Simulation summary

Compound; Space group; System; Functional; Remark; Result
YZr2Ga; Cmcm; (110) surface, 8.3 Å film; HISS; doubtful: it includes the strain energy of another functional's geometry; surface energy 1.64 J/m^2
NiAl2O4; I41/amd; Ag substituting for Al, 1 in 8; PBEsol; -; "electronic density of states near the Fermi level (within about 0.4 eV) 0.412 states/eV per atom; spin polarisation near the Fermi level -69.68 %; net magnetic moment of the simulation cell (spin only) 8.892 Bohr magnetons; highest spin magnetic moment among all atomic sites 1.616 Bohr magnetons"